With r²SCAN+U, we obtain for CaCo4O5 [#4] a ρ of 4.61 g cm⁻³ and an energy relative to competing phases of 37 meV/atom. With r2SCAN, we obtain for ThTc2O6 [#155] a maximum magnetic moment on an individual atom of 1.39 μ_B, a Js of 0.00 T and an energy of the lowest non-ferromagnetic order relative to the ferromagnetic state of -347 meV per magnetic atom.